Ni2CrSe4 (space group C2/m) / r2SCAN / net moment 0.00 μB per atom
SrInF5 (space group C2/c, no. 15) / r2SCAN+rVV10 / shear modulus 42 GPa / Young's modulus 110 GPa
Fe2Co3Si(10-10) surface (space group P-3m1, no. 164) / r2SCAN / surface energy 2.70 J/m²
V3CrIr4(101) surface (space group P4/mmm, no. 123) / r2SCAN / surface energy 2.86 J/m²
SrGa2Te4 (space group Cccm) / r2SCAN+rVV10 / net moment 0.00 μB per atom
UGe3 (space group Pm-3m), no spin / r2SCAN / energy of formation -0.27 eV per atom [experiment: UGe3 (Pm-3m): formation enthalpy -25.5 kcal/mol (298 K)]
Y5Al3C4 (space group P4/mbm) / r2SCAN / calculated band gap 0.00 eV
Gd24BiGa7O48 (space group Cm, no. 8) / r2SCAN / energy of formation -3.30 eV per atom
Mg2ZnS3 (space group Fdd2) / r2SCAN / calculated least direct gap 3.59 eV
La2ZnSb4 (space group P-4m2) / r2SCAN+rVV10 / volume 28.4 Å³ per atom
Ni2MnGa (space group I4/mmm), (112) surface, slab: large / r2SCAN / adsorption energy of O by r2SCAN -0.38 eV
AgCu2AsTe4 (space group I-42m, no. 121), neutral missing Cu atom / r2SCAN+rVV10 / change of the net moment by a vacancy 0.00 μB
SrCaGa4O8 (space group Imm2, no. 44) / HSE06 / energy of formation -2.31 eV per atom
MnIrAl2 (space group P4/mmm), (102) surface / r2SCAN / work function 4.62 eV
Sc3C4 (space group P4/mnc, no. 128) / r2SCAN / energy of formation -0.55 eV per atom
TlDySe2 (space group R-3m, no. 166) / r2SCANh / density 7.53 g/cm³ [experiment: density 7.44 g/cm³ (α-NaFeO2 type, X-ray)]
Cd2SnSe4 (space group I-4, no. 82) / r2SCAN+rVV10 / shear modulus 16 GPa / Young's modulus 42 GPa
Sr5Sn2As6 (space group Pbam), carriers: electrons / HSE06 with spin-orbit coupling where it matters, at 300 K / density-of-states mass of the electrons in HSE06 0.16 mₑ
IrSbSe4 (space group C2/m), (100) surface / r2SCAN+rVV10 / semilocal electron affinity 4.86 eV / semilocal ionisation energy 5.50 eV
BiFe(BO3)2 (space group R-3) / r2SCAN+U / energy of formation -2.13 eV per atom
TaNbC (space group P3m1), interstitial F / r2SCAN / binding energy of one added F atom 1.55 eV / volume that one added F atom takes up 8.7 Å³ / change of the cell's net moment with one F atom added 0.00 μB
TbMn6Ge6(10-11) surface (space group P6/mmm, no. 191) / RPBE / surface energy 1.32 J/m²
Ag2InGaTe2Se2 (space group C2, no. 5) / r2SCAN / hole mass in the heaviest direction 0.82 mₑ / holes' distance to the next band at their edge 0.03 eV / holes' least distance to the next band, among the states near their edge 0.02 eV / distance from the holes' edge to the other spin's 0.00 eV
Y3IrO (space group Cmcm, no. 63), temperature: 1200 / PET-MAD, by classical dynamics at 300 K / linear thermal expansion at 300 K in dynamics under a universal potential 14.1 10⁻⁶/K